GGA-PBE gives tetragonal LiNbO<sub>3</sub> (lithium niobium oxide) (P4/mbm) an energy relative to the R3c structure of 104.9 meV/atom.
r2SCAN meta-GGA gives orthorhombic LiTaO<sub>3</sub> (lithium tantalum oxide) (Cmcm) an energy relative to the R3c structure of 204.5 meV/atom.
WC gives ilmenite-type NaNbO<sub>3</sub> (remark: doubtful: it includes the strain energy of another functional's geometry) an energy relative to the R3c structure of 1.76 meV/atom.
PET-OMat-S (machine-learned potential) gives cubic BiFeO<sub>3</sub> (bismuth iron oxide) (Pm-3m) an energy relative to the R3c structure of 216.3 meV/atom.